With r²SCAN, we obtain for RbIn2Cl2F5 [I4/mmm] a total magnetic moment per atom of 0.0 μ_B/atom.
Calculations on Ni2MnOsO6 [R3, #146] with r²SCAN+U yield a total magnetic moment per atom of 0.5 μ_B/atom.
With HSE06, we obtain for YZnInO4 [R3m, #160] a total magnetic moment per atom of 0.0 μ_B/atom.
Calculations on magnesium chromate [Cmcm, #63] with r²SCAN+U yield a total magnetic moment per atom of 0.0 μ_B/atom.